Calculated properties

Calculations on LaNiIrGa2 (I-4m2) with DFT (r2SCAN) yield an imaginary part of the interband dielectric function at 0.5 eV of 53, an imaginary part of the interband dielectric function at 0.75 eV of 52, an imaginary part of the interband dielectric function at 1 eV of 32, an imaginary part of the interband dielectric function at 1.25 eV of 23, an imaginary part of the interband dielectric function at 1.5 eV of 21 and an imaginary part of the interband dielectric function at 2 eV of 15.

Calculations on trigonal MoOF (P3m1, trigonal) with r2SCAN+U+rVV10 yield an EFG tensor eigenvalue Vzz for Mo of 5.22 ×10²¹ V/m², an EFG asymmetry parameter η at the Mo site of 0.00, a magnitude of e²qQ/h at the Mo site of 2.78 MHz, a position of the highest-frequency peak in the molybdenum NQR spectrum of 0.833 MHz, an EFG tensor eigenvalue Vzz for O of -6.32 ×10²¹ V/m² and an EFG asymmetry parameter η at the O site of 0.00.

With DFT (r2SCAN), we obtain for orthorhombic ScFe2GaC (Cmcm, orthorhombic) a stiffness matrix element C44 of 39.2 GPa, a stiffness matrix element C55 of 89.5 GPa and a stiffness matrix element C66 of 55.0 GPa.

With DFT (r2SCAN), we obtain for cubic Mg3Cu2Al (Fd-3m, cubic) (remark: metallic, and in good metals electrons carry most of the heat) a Pugh's ratio B/G of 1.47, a longitudinal sound velocity of 6.06 km s⁻¹, a transverse sound velocity of 3.62 km s⁻¹, an average speed of sound of 4.01 km s⁻¹, a Debye temperature of 468 K and a κL,min of 1.1 W m-1 K-1.

Calculations on monoclinic Ag6S2F (C2/m, monoclinic) with DFT (r2SCAN) yield an imaginary part of the interband dielectric function at 3 eV of 8.1 and an imaginary part of the interband dielectric function at 5 eV of 6.2.

Calculations on cubic Y12Ni6Ga (Im-3, cubic) with DFT (r2SCAN) yield a Ga 4p PDOS per atom integrated over occupied states of 2.7 and a normalized first moment of the occupied Ga 4p projected density of states about EF of -1.38 eV.

With r2SCAN+U shifted to the HSE06 gap, we obtain for PbSb2O6-type manganese antimonate a RI at 589 nm (polarization ⊥ c) of 1.98 and an index of refraction along c at a wavelength of 589 nm of 1.91.

Calculations on orthorhombic NbV5Ga2 (Pbam, orthorhombic) with DFT (r2SCAN) yield a Ga 4p PDOS per atom integrated over occupied states of 2.6 and a normalized first moment of the occupied Ga 4p projected density of states about EF of -2.88 eV.

Calculations on tetragonal Au6ZnIn (P4/mmm, tetragonal) with DFT (r2SCAN) yield a small-sphere absorption in water over the 400–700 nm range of 24 μm²/μm³ and a small-sphere absorption in water over the 700–1350 nm range of 2.5 μm²/μm³.

With DFT (r2SCAN), we obtain for orthorhombic Y2(CN2)NBr (Cmmm, orthorhombic) an average partial charge on yttrium by Bader partitioning of 2.08 e, an average partial charge on carbon by Bader partitioning of 1.79 e, an average partial charge on nitrogen by Bader partitioning of -1.72 e and an average partial charge on bromine by Bader partitioning of -0.78 e.

With r2SCAN+rVV10, we obtain for K2Ag2TiTe4 (C222) an energy offset between the first and second valence bands of 0.76 eV.

Calculations on YbAmO4 (R-3m) with DFT (r2SCAN) yield a theoretical band gap Eg of 0.0 eV.